{"formula": "LaY2In3Te6 (lanthanum yttrium indium telluride)", "sg": "C2/m, no. 12", "xc": "r2SCAN+rVV10", "average volume per atom [Å³ per atom]": 34.3}
{"formula": "potassium yttrium polyphosphate", "sg": "C2/c, no. 15", "xc": "HSE06 hybrid DFT", "calculated lowest direct bandgap [eV]": 7.48, "calculated Eg^SOC [eV]": 7.48}
{"formula": "Mg3ReH7 (magnesium rhenium hydride)", "sg": "P6_3/mmc, no. 194", "xc": "r2SCAN meta-GGA", "electron effective mass [m_0]": 1.10}
{"formula": "BaSr2CrO5", "sg": "I4/mcm", "xc": "r2SCAN+U", "elastic constant C11 [GPa]": 148, "elastic constant C12 [GPa]": 41.3, "elastic constant C13 [GPa]": 61.6, "elastic constant C33 [GPa]": 162, "elastic constant C44 [GPa]": 61.2, "elastic constant C66 [GPa]": 42.2}
{"formula": "CsCuF5", "sg": "Immm", "xc": "r2SCAN meta-GGA", "avg. Bader charge (Cs) [e]": 0.95, "avg. Bader charge (Cu) [e]": 1.82, "avg. Bader charge (F) [e]": -0.55}
{"formula": "Sc-Ti-In compound Sc12TiIn3", "sg": "P4/mmm, no. 123", "xc": "r2SCAN meta-GGA", "Bader volume averaged over Sc sites [Å3]": 17.2, "Bader volume averaged over Ti sites [Å3]": 38.9, "Bader volume averaged over In sites [Å3]": 40.2}
{"formula": "Sr2HfO4 (strontium hafnium oxide)", "sg": "Pbam, no. 55", "xc": "HSE06 hybrid DFT", "calculated lowest direct bandgap [eV]": 5.00, "calculated Eg^SOC [eV]": 5.00, "calculated lowest direct bandgap including spin-orbit interaction [eV]": 5.00}
{"formula": "Zr-Al-Pb compound Zr5AlPb3", "sg": "P6_3/mcm, no. 193", "xc": "r2SCAN meta-GGA", "(ρλ)_max (worst transport axis) [×10⁻¹⁶ Ω m²]": 39.1}
{"formula": "NaReH2Cl8", "sg": "P-1, no. 2", "xc": "r2SCAN+rVV10", "average volume per atom [Å³ per atom]": 22.6}
{"formula": "Rh-Ir compound Rh5Ir7", "sg": "C2/m, no. 12", "xc": "r2SCAN meta-GGA", "calculated Eg^SOC [eV]": 0.00}
{"formula": "La2NiGaSe5 (lanthanum nickel gallium selenide)", "sg": "Cmc2_1, no. 36", "xc": "r2SCAN shifted to the HSE06 gap", "long-wavelength index of refraction": 3.03, "optical permittivity ε_opt": 9.17, "index of refraction at 589 nm": 3.20, "long-wavelength Δn": 0.110, "birefringence Δn at 589 nm": 0.192, "direct absorption edge (α = 1 μm⁻¹) [eV]": 0.95}
{"formula": "Sr2CoO4", "sg": "Cmce", "xc": "r2SCAN+U", "hole eff. mass (b direction) [m_0]": 0.91, "mh* (∥ c) [m_0]": 0.95, "hole effective mass along [100] [m_0]": 2.8}
{"formula": "Cs3Sr2PaTe6 (cesium strontium protactinium telluride)", "sg": "C2/m, no. 12", "xc": "r2SCAN+rVV10", "average volume per atom [Å³ per atom]": 42.3}
{"formula": "TiV2Pd9", "sg": "P4/mmm", "xc": "r2SCAN meta-GGA", "(ρλ)_max (worst transport axis) [×10⁻¹⁶ Ω m²]": 52.3}
{"formula": "Li2PbCdF8 (lithium lead cadmium fluoride)", "sg": "Cmmm, no. 65", "xc": "r2SCAN meta-GGA", "average volume per atom [Å³ per atom]": 12.9}
{"formula": "Rh-Pd-Pt compound Rh4PdPt5", "sg": "P4/mmm, no. 123", "xc": "r2SCAN meta-GGA", "elastic constant C11 [GPa]": 408, "elastic constant C12 [GPa]": 150, "elastic constant C13 [GPa]": 190, "elastic constant C33 [GPa]": 326, "elastic constant C44 [GPa]": 125, "elastic constant C66 [GPa]": 82.6}